First-principles data

[DFT-PBEsol] CsRbCu₂SSe [Cm, no. 8], 2 + 2 superlattice: ΔE_f = -0.71 eV/atom
[DFT-HSE06] Ti2Ni3 [Cmcm]: ΔE_f = -0.40 eV/atom
[OFR2] CrW₃ [Immm, no. 71] (remark: doubtful: it includes the strain energy of another functional's geometry): ΔE_f = 0.08 eV/atom
[DFT-PBEsol] V₆RhGa [Pm-3, no. 200]: ΔE_f = -0.28 eV/atom